According to transition-state theory on rev-vdW-DF2//r²SCAN+rVV10, the reaction O-Ni(acac)* + H2S → O-Ni(SH)* + Hacac (co-reactant's ligand exchange; following O-H* + Ni(acac)2 → O-Ni(acac)* + Hacac; the grafted Ni is bonded to one O and one OH of the surface) on OH-terminated α-cristobalite SiO2(101), 4.9 single SiOH/nm² (1.63 nm² cell) (remark: r2SCAN+rVV10 missed its lab check on barriers; the products lie above the transition state) has a log k (base 10, s⁻¹) referenced to the adsorbed state, T = 400 °C of 11.3.